{"formula": "non-crystalline SiO₂ with 4.1 surface OH groups per square nanometer", "case": "MoO2Cl2 adsorbed on a full inhibitor layer of pivalic acid (bound by tBuCOOH + OH* → C5H9O2* + H2O; 2.8 per nm²), in-plane cell area 1.45 nm²", "xc": "transition-state theory on ωB97M-V//r²SCAN+rVV10", "remark": "not checked against measurements; one patch of a glass that a learned potential made; the slab has a lower form; with estimated vibrations", "activation energy for molecular desorption from the Arrhenius equation at 400 °C [eV]": 0.70, "log10(k_des/s⁻¹) for molecular desorption at 250 °C": 11.0, "log10(k_des/s⁻¹) for molecular desorption at 400 °C": 12.5}
{"formula": "the reaction HCOOH* → HCOO* + H* on Mo(110) precovered with 5.3 Cl per nm²", "case": "1.12 nm² cell", "xc": "optB88-vdW//rev-vdW-DF2", "remark": "the same calculation in rev-vdW-DF2 missed its lab check on clean surfaces' barriers; the barrier may be too high, as the path starts above the reactants' lowest state; the layer rearranges into a higher form than its reference, and a lower one may exist; any barrier to entering the layer is left out", "apparent activation barrier, referenced to the gas-phase reactant [eV]": -0.50}
{"formula": "2D SnSe (monolayer, SnS prototype)", "case": "uniaxial strain ε = -2% (zigzag), other in-plane axis fixed, optimized from a polar initial guess", "xc": "DFT (LDA)", "remark": "not checked against measurements; it has no polar well", "armchair lattice parameter aac [Å]": 4.197, "lattice constant along the zigzag direction [Å]": 4.114, "vertical distance between the topmost and bottommost atoms [Å]": 2.73, "ferroelectric displacement of the metal atoms in the armchair direction [Å]": -0.002, "2D normal stress along the armchair axis (tension positive, compression negative) [N/m]": -0.73, "2D normal stress along the zigzag axis (tension positive, compression negative) [N/m]": -1.18}
{"formula": "elementary step Ir(CH₂CHCH₂)₃* → Ir(CH₂CHCH₂)₂* + CH₂CHCH₂* on Si-terminated IrSi(011) (b < a < c setting)", "xc": "harmonic transition-state theory on r²SCAN+rVV10//rev-vdW-DF2", "remark": "the same calculation in rev-vdW-DF2 missed its lab check on barriers; the barrier may be far too high, as the path may not begin at the reactant's lowest pose; DFT didn't follow the whole path", "200 °C forward rate constant, log10(k/s⁻¹)": 5.3, "300 °C forward rate constant, log10(k/s⁻¹)": 6.6, "400 °C forward rate constant, log10(k/s⁻¹)": 7.5, "log10(k_rev/s⁻¹) at 300 °C, per site at unit coverages": -12.2, "base-10 logarithm of the reactive sticking coefficient at 300 °C": 0.0}
{"formula": "the aqueous conversion of [Pb(C2H7NO)(H2O)4]²⁺ (distorted pentagonal pyramidal, singlet, ligand bound by 1 alcohol OH and 1 amine N, protonated at coordinated alcohol O) to [Pb(C2H7NO)(H2O)3]²⁺ (square pyramidal, singlet, ligand bound by 1 alcohol OH and 1 amine N, protonated at coordinated alcohol O)", "case": "balanced by liquid water; ligand, in any protonation state: ethanolamine", "xc": "r²SCAN-D4/SMD//B3LYP-D4 with no outer waters", "remark": "not checked against measurements", "standard free energy change ΔG° at 25 °C [kJ mol⁻¹]": 0.6}
{"formula": "Y in place of Zr at the 180° domain wall on (010) in polar orthorhombic (Pca21) ZrO2", "case": "with the tetragonal pattern reversed and the polar layers in register, which is locally Pbca, charge -1, defect at (0, 0, 0) of the non-polar parent's cell, one defect per 54 Å² of wall, wall moving with oxygen crossing the cation plane", "xc": "r²SCAN+rVV10", "remark": "not checked against measurements", "total barrier to moving the same area of domain wall with no defect present [eV]": 0.656}
{"formula": "N-doped 4H-SiC (P6₃mc, 1.0×10²¹ cm⁻³, 2.08% of C sites substituted)", "case": "dopants: neutral and periodic, site: quasi-cubic, neighbors: 4 Si, lattice: undoped r2SCAN, site symmetry: 3m, SOC: off", "xc": "DFT (r2SCAN)", "remark": "not checked against measurements; another form is close in energy, and other methods may prefer it", "height of the Fermi level above the conduction band bottom [eV]": 0.348}
{"formula": "interstitial O at the asymmetric 61.9° grain boundary (1 -5 5)/(-7 -1 1) (Σ17) in fluorite CoSi2", "case": "site ranked 11 of 77 from the most stable by a learned potential, 0.99 solute atoms per nm²", "xc": "PBEsol + Landauer transport", "remark": "the same calculation in r2SCAN missed its lab check on pure metals' clean boundaries; may depend on the cell's size; may not be converged", "solute contribution to the specific grain boundary resistance [fΩ m²]": -0.020, "RA [fΩ m²]": 2.84, "average electron reflection coefficient, incident from the (1 5̄ 5) grain [%]": 69.6, "average electron reflection coefficient, incident from the (7̄ 1̄ 1) grain [%]": 69.4, "conductance per area from the Landauer formula [×10¹⁵ S/m²]": 0.2449}
{"formula": "wurtzite CdS", "sg": "P63mc", "case": "Cr on Cd's site", "xc": "hybrid DFT (HSE06)", "remark": "this method missed its lab check", "minimum stable charge state [e]": 0.00}
{"formula": "monoclinic HfO2(010) between TiN(001) electrodes", "case": "Hf atom (bonded to 4 O at 1.94 to 2.08 Å and 1 F at 2.06 Å; bonded to the added F; 3.4 Å into the monoclinic HfO2(010) from the electrode's outer plane) at interstitial F (2.0 Å into the monoclinic HfO2(010) from the electrode's outer plane) in a stack", "xc": "PBEsol ΔSCF on r²SCAN geometries", "remark": "atoms' shifts narrowly missed their lab check; one small model of the interface; the stack has a lower, rebuilt form; includes a wider rearrangement of the stack; atoms move off their sites; without the defect, a final state screened by an electron from the metal, up to 1 eV under the poorly screened one; a final state screened by an electron from the metal, up to 1 eV under the poorly screened one; the frozen core made Hf's shifts 21% too large in test molecules", "defect-induced shift in the Hf 4f binding energy of the same atom [eV]": 1.05, "Hf 4f binding-energy shift excluding final-state screening, vs. the same atom with no defect [eV]": 0.82, "ΔEB^final(Hf 4f), screening term only, vs. the same atom without the defect [eV]": 0.23}
{"formula": "monoclinic HfO2", "sg": "P21/c", "case": "interstitial N, charge +3, C1 symmetry, local vibrational mode: the 3rd highest of 3", "xc": "DFT (r2SCAN)", "remark": "its lab check passed, but had no case like this", "harmonic wavenumber shift Δν for ¹⁵N-for-¹⁴N substitution at the defect's nitrogen atom [cm⁻¹]": -3.3}
{"formula": "Cl loss from Ta(CH₃)₃Cl* to give Ta(CH₃)₃* and Cl* on the N-terminated (101̄1) facet of epsilon-TaN", "xc": "rev-vdW-DF2", "length of the breaking Ta-Cl bond in the transition state [Å]": 3.25, "absolute value of the transition-state imaginary frequency, frozen slab [cm⁻¹]": 60, "net Bader charge on the adsorbate in the activated complex [e]": -0.24, "ΔZPE‡ (forward) [eV]": 0.00}
{"formula": "rhombohedral LiTaO₃", "sg": "R3c, #161", "case": "LiNbO₃ structure, strained along the (101̄0) normal, in-plane lattice vectors fixed", "xc": "DFT (r2SCAN)", "remark": "not checked against measurements", "theoretical strength in uniaxial strain, taken at the first true-stress peak [GPa]": 13.2, "engineering strain corresponding to the ideal tensile strength [%]": 9.0, "ideal strength divided by the uniaxial-strain modulus": 0.053}
{"formula": "gas-phase ion-pair formation e⁻ + SnH3Ph → SnH3⁻ + Ph⁺ + e⁻", "xc": "r²SCAN-D4//ωB97X-D3(BJ)", "remark": "not checked against measurements", "0 K thermochemical limit for the reaction [eV]": 9.40}
{"formula": "reaction 3 Mo(C6H6)2(g) + 1/3 Si3H8(g) → Mo3Si(s) + 6 C6H6(g) + 4/3 H2(g)", "xc": "ωB97M(2) with measured sublimation enthalpies and rev-vdW-DF2's formation energy of the solid", "remark": "the same calculation in ωB97M-V missed its lab check", "ΔrH(298 K) [eV]": -5.38}
{"formula": "gas-phase dissociative electron attachment e⁻ + InMe(acac) → InMe + acac⁻", "case": "acac: acetylacetonato", "xc": "B2GP-PLYP-D3(BJ)//ωB97X-D3(BJ)", "remark": "not checked against measurements", "0 K thermochemical limit for the reaction [eV]": -0.33}
{"formula": "gaseous Ga(O2CH)⁻", "case": "doublet, rearranged, anion of: (formato)gallium", "xc": "ωB97X-D3(BJ)", "zero point energy (ZPE) [eV]": 0.606, "minimum harmonic frequency ω_min [cm⁻¹]": 98, "ω_max (harmonic) [cm⁻¹]": 2891}
{"formula": "cubic LiPtAl₂", "sg": "Fm3̄m, #225", "case": "relaxed using the r2SCAN functional", "xc": "r²SCAN + Boltzmann transport with a constant mean free path", "remark": "this method missed its lab check", "initial slope dρ_H/dB of the ordinary Hall resistivity at 295 K (negative if electron-like) [×10⁻¹⁰ m³/C]": 2.34}
{"formula": "solid Ga(C17H32N3)(Me)2 (C17H32N3 has SMILES CCN(CC)C(=NC1CCCCC1)[N-]C1CCCCC1)", "case": "molecular solid, space group: C2/c, formula units per primitive cell: 2, packing: hypothetical, from the Al analog", "xc": "rev-vdW-DF2", "remark": "this method missed its lab check on differences between like compounds; this functional's sublimation energies depend on the pseudopotentials", "static energy of sublimation ΔE_sub, phonons and molecular vibrations excluded [kJ mol⁻¹]": 137.9, "ΔH_sub(298 K) estimated as ΔE_static − 2RT [kJ mol⁻¹]": 132.9, "ΔE (crystal → unrelaxed gas-phase molecules) [kJ mol⁻¹]": 142.0, "energy change upon gas-phase geometry optimization of a molecule extracted from the crystal [kJ mol⁻¹]": -4.1}
{"formula": "adsorbate-free Si(001)-(2x1)", "case": "band of the rock of AsH2 bonded to Si (one mode per cell) at the reacting site after the step AsH3(g) → AsH2* + H* (at the two atoms of one dimer (bare Si and bare Ge)), 2.4 nm² per periodic cell", "xc": "r²SCAN+rVV10", "remark": "not checked against measurements; this method's intensities are noisy on Si and Ge, and weak ones by twofold or more; the product may have lower forms", "infrared intensity I⊥ (per cell, field perpendicular to the surface plane) [km/mol]": 2.7}
{"formula": "HfO₂ (polar orthorhombic Pca2₁) doped with Al on 12.5% of the cation sublattice and charge-balanced by vacancies on 3.12% of O sites", "case": "(111) film, -2% biaxial strain, Hf₂₈Al₄O₆₂ SQS cell, single domain, axis 1 = long axis, axis 3 ∥ P (fluorite reference)", "xc": "DFT-PBEsol", "remark": "not checked against measurements; a more distorted form of the stress-free polar phase is lower", "elastic stiffness constant C44 [GPa]": 73, "elastic stiffness constant C55 [GPa]": 44, "elastic stiffness constant C66 [GPa]": 99}
{"formula": "amorphous mixed oxide of indium, gallium and zinc in the atomic proportions 3:1:1", "case": "O atom (bonded to 2 In and 1 Ga at 1.84 to 2.15 Å) (the higher in coupling of 2 such), undefected host, quenched structure no. 2", "xc": "HSE06 on r²SCAN geometries", "remark": "such values missed their lab check; a learned potential made the glass", "¹⁷O quadrupolar coupling constant C_Q [MHz]": 4.40}
{"formula": "Cl substituting for Al at the coincidence interface of IrAl(110) with Ta-terminated WC-type TaN(0001)", "case": "one solute atom per 1.14 nm², matched at 9:16 surface cells, rotated by 5.9°, TaN strained by -0.4% and -4.2%", "xc": "DFT-PBEsol", "remark": "the same calculation in r2SCAN missed its lab check; an idealized interface, with no sites tried inside the TaN; the conductor would break within itself first", "ΔW_sep per solute atom (Rice-Wang), solute on the TaN fracture surface, negative for embrittlement [eV]": -2.90}
{"formula": "monoclinic InGaZnO₄", "sg": "P2/m, #10", "case": "pair made of Ga-site Sn and a Zn monovacancy, ordered rows of gallium and zinc, defect charge -1", "xc": "DFT (r2SCAN)", "remark": "such values missed their lab check", "initial-state O 1s BE shift vs. pristine bulk (one atom at 3.4 Å from the defect center, lower-valued of 2 distinct environments there) [eV]": -1.14, "initial-state O 1s core-level binding energy shift relative to the pristine crystal for an atom 3.4 Å from the defect center (higher value of 2 inequivalent site types at that distance) [eV]": 0.05, "O 1s XPS binding energy shift from the pristine host (initial-state approximation, one atom 3.6 Å away from the defect center) [eV]": -0.51}